Calculated properties

Ac1 B1 N2 [R-3c, rhombohedral] | r2SCAN+rVV10 | E_f: -1.51 eV atom⁻¹
Cl1 Ga1 Mg1 S3 Zn1 [P2/c, monoclinic] | HSE06 | E_f: -1.20 eV atom⁻¹
Au4 Ir1 Pd11 Sb6 Sn10 [P-3m1, trigonal] | LDA | E_f: -0.41 eV atom⁻¹
Al2 Co3 Ga4 Ir2 [P-3m1, trigonal] | PBEsol | E_f: -0.46 eV atom⁻¹
Li4 Mg1 N6 Zr3 [Cm, monoclinic] | r2SCAN | E_f: -1.33 eV atom⁻¹
C6 Na1 [P6/mmm, hexagonal] | r2SCAN | E_f: 0.01 eV atom⁻¹
Gd15 Mo1 O24 [R-3, rhombohedral] | HSE06 | E_f: -3.43 eV atom⁻¹
Ag1 Na1 [Fm-3m, cubic] | r2SCAN+rVV10 | E_f: 0.36 eV atom⁻¹
K6 Mo2 O9 [P-3m1, trigonal] | r2SCAN | E_f: -2.09 eV atom⁻¹
Al3 Cr1 O6 [R3, rhombohedral] | r2SCAN+U | E_f: -3.13 eV atom⁻¹
Pd2 Te4 Zr1 [P3m1, trigonal] | vdW-DF-cx | E_f: -0.52 eV atom⁻¹
B1 Fe4 Nd1 [P6/mmm, hexagonal] | r2SCAN | E_f: -0.07 eV atom⁻¹
MgAl2Te2Se2 [R-3m] | HSE06+D3 | E_f: -0.90 eV atom⁻¹
La1 Mo1 O6 Sb1 [Pnna, orthorhombic] | r2SCAN | E_f: -2.44 eV atom⁻¹
Y16MnGa15O48 [P1] | r2SCANh | E_f: -2.99 eV atom⁻¹
ZrTiO4 [C2/c] | r2SCAN+U | E_f: -3.57 eV atom⁻¹; vs lab value: ZrTiO4 (Pbcn): formation enthalpy = -2024.1 kJ/mol, or -3.4964 eV/atom (298 K)
K2 La1 O10 Sb3 [P23, cubic] | r2SCAN | E_f: -2.05 eV atom⁻¹
Cs7LaIr6O21 [P63/mmc] | PBEsol | E_f: -1.32 eV atom⁻¹
Mg1 N2 W1 [P6₃mc, hexagonal] | r2SCAN | E_f: -0.81 eV atom⁻¹
Ga33O47 [Pm] | r2SCAN | E_f: -2.02 eV atom⁻¹
perovskite strontium hafnium sulfide [Pnma, orthorhombic] | r2SCAN | E_f: -2.10 eV atom⁻¹
cobalt monoboride (CoB) [I4₁/amd, tetragonal] | r2SCAN | E_f: -0.25 eV atom⁻¹
Co1 Ge3 Sr1 [I4mm, tetragonal] | r2SCAN | E_f: -0.35 eV atom⁻¹
Cu1 Mg2 Rh1 Sb2 [P-4m2, tetragonal] | r2SCAN | E_f: -0.47 eV atom⁻¹
Co4Pt5 [I4/mmm] | r2SCAN | E_f: -0.10 eV atom⁻¹
SrZn11 [I41/amd] | r2SCAN+rVV10 | E_f: -0.21 eV atom⁻¹
Bi1 O3 Tl1 [R-3, rhombohedral] | vdW-DF3-opt2 | E_f: -0.91 eV atom⁻¹
Al3 As4 K6 Na3 Sb2 [Ibam, orthorhombic] | r2SCAN+rVV10 | E_f: -0.68 eV atom⁻¹
W3Al [Fm-3m] | r2SCAN | E_f: 0.14 eV atom⁻¹
ordered W₀.₅Mo₀.₅O₃ [P2₁, monoclinic] | r2SCAN | E_f: -2.19 eV atom⁻¹
Cl32 Cs15 I16 Na1 Pd8 [C2, monoclinic] | HSEsol | E_f: -1.22 eV atom⁻¹
Be2 H6 Ru1 [C2/m, monoclinic] | r2SCAN | E_f: 0.00 eV atom⁻¹